First-principles data

BiCaO3 (10-17) (R3, #146), terminated by Bi over O, from the bulk band edges
functional: DFT (r2SCAN)
IP: 4.82 eV

Nd2Zn6Ge3 (P-62m), (11-21) surface, ending in 4 Zn over Zn
functional: DFT (r2SCAN)
workfunction: 3.85 eV